Calculated properties

Within PET-OMat-S (machine-learned potential), HfWZr2C4 (Pmmm) (remark: without LO-TO splitting) is found to have a highest zone-center phonon frequency of 667 cm-1. tetragonal KAlTe2 (I-42d) was studied in r2SCAN (remark: without LO-TO splitting), where its highest zone-center phonon frequency equals 332 cm-1. Within LDA+U, rhombohedral PtO2 (platinic oxide) (R-3m) (remark: without LO-TO splitting) is found to have a highest zone-center phonon frequency of 584 cm-1. Experiment gives PtO2 (α, P-3m1) a highest zone-centre phonon of 560 cm⁻¹ (Eg, highest of Raman-active modes only, Raman scattering). Within vdW-DF, cubic Mg2AuAs (Fm-3m) (remark: without LO-TO splitting) is found to have a highest zone-center phonon frequency of 220 cm-1. tetragonal Mg2AgAlSe4 (I-42m) was studied in BEEF-vdW (remark: without LO-TO splitting), where its highest zone-center phonon frequency equals 341 cm-1. Within PBEsol, rhombohedral Al5AsSb4 (R3m) (remark: without LO-TO splitting) is found to have a highest zone-center phonon frequency of 353 cm-1. Within r2SCAN, trigonal Sn7Ge3PbSi (P3m1) (P = 3 GPa) (remark: without LO-TO splitting) is found to have a highest zone-center phonon frequency of 330 cm-1. Within PET-OMat-S (machine-learned potential), tetragonal TlPd5As (P4/mmm) (using the CdPd5As cell parameters) (remark: without LO-TO splitting) is found to have a highest zone-center phonon frequency of 232 cm-1. monoclinic Ta3NbAs4 (C2) was studied in r2SCAN (remark: without LO-TO splitting), where its highest zone-center phonon frequency equals 288 cm-1. Within PET-MAD-S 1.6 (machine-learned potential), triclinic GePb2Si2C4Sn (P1) (remark: without LO-TO splitting) is found to have a highest zone-center phonon frequency of 730 cm-1. rhombohedral CaHg2Zn2Te5 (R3m) was studied in r2SCAN (remark: without LO-TO splitting), where its highest zone-center phonon frequency equals 230 cm-1. Within r2SCAN, Bi2SiO5 (Cmc21) (-1.5% biaxial strain in the (100) plane) (remark: without LO-TO splitting) is found to have a highest zone-center phonon frequency of 1052 cm-1. Within PBEsol, rhombohedral LaAsO3 (R3m) (remark: without LO-TO splitting) is found to have a highest zone-center phonon frequency of 723 cm-1. AlB2P2As (Imm2) (at 2.5 GPa) was studied in PBEsol (remark: without LO-TO splitting), where its highest zone-center phonon frequency equals 704 cm-1. tetragonal Cu4TiTe4 (I-42m) (P = 8 GPa) was studied in r2SCAN (remark: without LO-TO splitting), where its highest zone-center phonon frequency equals 311 cm-1. Within CHGNet 0.3.0 (machine-learned potential), Al4AsS3 (I4/mmm) (+3.6% uniaxial strain along [001]) (remark: without LO-TO splitting) is found to have a highest zone-center phonon frequency of 277 cm-1. Within PBEsol, cubic ZrPtNi4 (F-43m) (remark: without LO-TO splitting) is found to have a highest zone-center phonon frequency of 387 cm-1. orthorhombic Al4N3P (Pmm2) was studied in HSE06 (remark: without LO-TO splitting), where its highest zone-center phonon frequency equals 707 cm-1. MgCu2In2S5 (Cm) (+3% biaxial strain in the (010) plane) was studied in r2SCAN (remark: without LO-TO splitting), where its highest zone-center phonon frequency equals 359 cm-1. tetragonal ScZr2ZnN (P4/mmm) was studied in PET-OMat-S (machine-learned potential) (remark: without LO-TO splitting), where its highest zone-center phonon frequency equals 574 cm-1. Within r2SCAN, tetragonal Y2BiO2 (I4/mmm) (remark: without LO-TO splitting) is found to have a highest zone-center phonon frequency of 537 cm-1. Pb2GeSn (P3m1) (-2.4% biaxial strain in the (0001) plane) was studied in LDA (remark: without LO-TO splitting), where its highest zone-center phonon frequency equals 200 cm-1. Within PET-OMat-S+D3(BJ) (machine-learned potential), tetragonal CaMg2NP (P4/mmm) (remark: without LO-TO splitting) is found to have a highest zone-center phonon frequency of 581 cm-1. monoclinic InGa2BSb3P (Cm) was studied in SOGGA (remark: without LO-TO splitting), where its highest zone-center phonon frequency equals 598 cm-1.